DFT results

Crystal & Space group & System & Functional & Volume [Å³/atom] \\
\hline
TiTe2S & P21/m & - & rVV10 & 24.6 \\
ordered In$_{0.4}$Al$_{0.6}$N & R3m & at 15 GPa & CHGNet 0.3.0 (machine-learned potential) & 11.7 \\
Zn2PbO4 & Cmmm & - & TPSS & 12.9 \\
NSe2O & P-1 & at 1 GPa & PET-OMat-S+D3(BJ) (machine-learned potential) & 17.1 \\